First-principles data

Crystal	Symmetry	Functional	Calculated band gap [eV]
Pb3Te2Br2	C2/m, #12	DFT-HSE06	1.56
Na2LaYS4	P2/m	DFT-PBEsol	2.28